Calculations on Al2Nb3 (P4/mbm, no. 127) with r2SCAN+rVV10 yield a plasma frequency for light polarized along a of 2.80 eV, an unscreened plasma frequency along b of 2.80 eV, a plasma frequency ω_p along c of 4.80 eV and an intraband plasma frequency maximised over crystal directions of 4.80 eV.

With DFT (r2SCAN), we obtain for the Sn3Rh4Nd2 (110) surface (Cmce, no. 64) a vacuum work function of 3.92 eV.

With DFT (r2SCAN), we obtain for hexagonal GaMn3 a volumetric mass density of 6.70 g/cm³, an E_hull (compound itself excluded from the hull) of 19 meV atom⁻¹, an energy of cohesion of 3.28 eV atom⁻¹ and a total DOS at the Fermi energy of 0.59 per eV per atom. Experiment gives GaMn3 (tetragonal, I4/mmm) a density of 7184 kg/m³, or 7.184 g/cm³ (300 K, from X-ray cell).

With DFT (r2SCAN), we obtain for Sr3Ge2O7 (I4/mmm, no. 139) a lattice thermal conductivity along the a axis at 300 K from the Boltzmann transport equation with r2SCAN of 9.08 W m⁻¹ K⁻¹, a κ_L along b at 300 K (r2SCAN, phonon BTE) of 9.08 W m⁻¹ K⁻¹, a lattice thermal conductivity along [001] at 300 K obtained by solving the BTE with r2SCAN force constants of 5.18 W m⁻¹ K⁻¹, a phonon mean free path at 50% cumulative lattice thermal conductivity at 300 K (BTE, r2SCAN) of 31.6 nm, a mean κ_lat at 300 K with no phonon–isotope scattering (r2SCAN phonon BTE) of 7.82 W m⁻¹ K⁻¹ and a r2SCAN BTE 4ph share of heat-carrying phonon scattering at T = 300 K of 6.0 %.

With DFT (r2SCAN), we obtain for the (112) surface of BaPdGa6 (P4/mmm) a vacuum work function of 3.60 eV.

Calculations on Sr2Rh2Zn (Immm) with DFT (r2SCAN) yield a ρ(300 K) for 8 nm × 8 nm wire from r2SCAN of 29.1 micro-ohm cm.

With DFT (r2SCAN), we obtain for BaP8 (P-1, no. 2) a magnetic moment per atom of 0.00 Bohr magnetons per atom.

Calculations on the CoAgO2 (21-30) surface (P63/mmc, no. 194) (spin-unpolarized) with r2SCAN+U yield a surface energy σ of 1.63 J/m².

Calculations on SiTeS (P-1, no. 2) with hybrid DFT (HSE06) yield a computed band gap of 2.21 eV.

Calculations on Ti5ZnN6 (C2/m, no. 12) with phonons alone in r2SCAN, at 300 K yield an electron λ_mfp (300 K, r2SCAN, any SOC correction applied) of 3.1 nm and a resistivity due to phonon scattering at 300 K, calculated with the r2SCAN functional and any correction for spin-orbit interaction of 37.35 micro-ohm cm.

With DFT (r2SCAN), we obtain for the (001) surface of SrHgBr4 (I41/a) a surface energy σ of 0.19 J/m².

Calculations on CsSb2S4 (P-1, no. 2) with r2SCAN+rVV10 yield a magnetic moment per atom of 0.00 Bohr magnetons per atom.

With DFT (r2SCAN), we obtain for MnAg2GeSe4 (I-4, no. 82) a largest site-resolved magnetic moment of 4.26 μ_B, a saturation magnetization of 0.00 T and an energetic preference for ferromagnetism over the lowest-lying alternative ordering of -10 meV per magnetic atom.

With spin-polarised G0W0@r2SCAN, we obtain for MgNi4O8 (R-3m) (start: r²SCAN) a G0W0 quasiparticle energy of the lowest unoccupied d level measured from E_C (r2SCAN start) of 0.00 eV.

Calculations on the CuKS (301) surface (Pnma, no. 62) with DFT (r2SCAN) (remark: perhaps lowered by a distortion) yield a surface energy σ of 0.31 J/m².

With hybrid DFT (HSE06), we obtain for Bi3InO7 (C2221) a computed band gap of 0.39 eV.

Calculations on MnNiSi2 (P21) (j: 1.4, double counting: fixed, bands: r2scan, kelvin: 600) with r2SCAN+DMFT at 600 K with J = 1.4 eV and a fixed double counting, paramagnetic, with an assumed rate for phonons yield an electrical resistivity ρ of the paramagnetic phase at 600 K from DMFT of 300 micro-ohm cm.

With r2SCAN+rVV10, we obtain for Cd2GeS4 (I-4) a V/N of 23.3 Å³ per atom.

Calculations on Bi2AuRh (P-3m1, no. 164) with Ziman's formula (on r2SCAN's electron-phonon coupling, with PBEsol's spin-orbit correction) yield a d ln ρ_e-ph/dT at T = 300 K (r2SCAN, SOC-corrected where applicable) of 0.342 % per K.

With DFT (r2SCAN), we obtain for ZnCa2Si3 (Fmmm, no. 69) a transport spin polarisation P_t (negative for minority spin) of 0.00 %, a lowest intraband plasma frequency over all polarization directions of 2.36 eV, an intraband plasma frequency maximised over crystal directions of 4.31 eV, a ρλ product of 22.5 10⁻¹⁶ Ω m², a resistivity × electron MFP, best axis of 16.8 10⁻¹⁶ Ω m² and a ρλ figure of merit along the least favorable axis of 43.3 10⁻¹⁶ Ω m².

Calculations on the Ba4OF6 (201) surface (P42/nmc, no. 137) with DFT (r2SCAN) yield an E_vac − E_VBM of 4.29 eV.

Calculations on InCu2BSe4 (I-4, no. 82) with r2SCAN+rVV10 yield an electron effective mass for density of states calculations of 0.12 m₀, a hole density-of-states effective mass of 2.95 m₀, a minimum interband spacing to the next-higher band over near-edge electron states of 1.05 eV, an electron effective mass in the lightest direction of 0.12 m₀, an electron effective mass in the heaviest direction of 0.15 m₀ and an energy separation between the CBM and the opposite-spin conduction band edge of 0.00 eV.

Calculations on stannite InZn2CuSe4 with PBEsol, with the gap widened to HSE06's yield a high-frequency dielectric constant with the band gap corrected to the HSE06 value of 7.5 and a static relative permittivity ε_r with the bandgap opened to match HSE06 of 10.7.

With hybrid DFT (HSE06), we obtain for MnZnLi2F6 (R-3, no. 148) a computed band gap of 5.25 eV.